DFT results

methylated amorphous SiO₂ with 2.8 Si-CH₃/nm² and 1.4 OH/nm² (model of SiOCH), reaction [C2H3O2]* + RuCp2 → C5H5* + [C2H3O2]Ru(C5H5) (RuCp2 = bis(cyclopentadienyl)ruthenium) at a full inhibitor layer of acetic acid (bound by AcOH + OH* → C2H3O2* + H2O; 0.7 per nm²), 10 Pa gas pressure, 1.45 nm² cell; transition-state theory on HSE06-D3(BJ)//r2SCAN+rVV10 (remark: not checked against measurements; a higher saddle may lie on the way; from a constrained structure, not a true saddle; one patch of a glass that a learned potential made; the slab may have a lower form; with estimated vibrations); log10 of the first-order rate constant for reaction of the adsorbed species, in s⁻¹, at 250 °C -24.6
amorphous Si₃N₄ with 4.3×10¹⁴ cm⁻² NH₂ and 4.3×10¹⁴ cm⁻² NH, reaction NH2* + EtOH → OEt* + NH3 (EtOH = ethanol), 10 Pa gas pressure, 1.16 nm² cell; transition-state theory on ωB97M-V//r2SCAN+rVV10 (remark: r2SCAN+rVV10 missed its lab check on sticking probabilities; its edge-sharing tetrahedra may be unusually reactive; one patch of a glass that a learned potential made; the slab has a lower form; with estimated vibrations); log10 of the first-order rate constant for reaction of the adsorbed species, in s⁻¹, at 250 °C -4.5
amorphous Al2O3 with 7.2 OH per nm², carrying the product of Mo(cht)(CO)3 → Mo(cht)(CO)2* + CO, reaction Mo(cht)(CO)2* + H2 → Mo(cht)(CO)(H2)* + CO, 10 Pa gas pressure, 1.11 nm² cell; transition-state theory on optB88-vdW//r2SCAN+rVV10 (remark: not checked against measurements; one patch of a glass that a learned potential made; the ligand could probably leave far faster unaided; the slab has a lower form); log10 of the first-order rate constant for reaction of the adsorbed species, in s⁻¹, at 250 °C -4.2
amorphous HfO2 with 6.7 OH per nm², reaction [C4H9S]* + Hf(NMe2)4 → NMe2* + [C4H9S]Hf(NMe2)3 (Hf(NMe2)4 = tetrakis(dimethylamido)hafnium) at a full inhibitor layer of butanethiol (bound by BuSH + OH* → C4H9S* + H2O; 3.3 per nm²), 1.19 nm² cell, gas at 10 Pa; transition-state theory on optB88-vdW//r2SCAN+rVV10 (remark: not checked against measurements; from a constrained structure, not a true saddle; one patch of a glass that a learned potential made; with estimated vibrations); log10 of the first-order rate constant for reaction of the adsorbed species, in s⁻¹, at 250 °C -3.4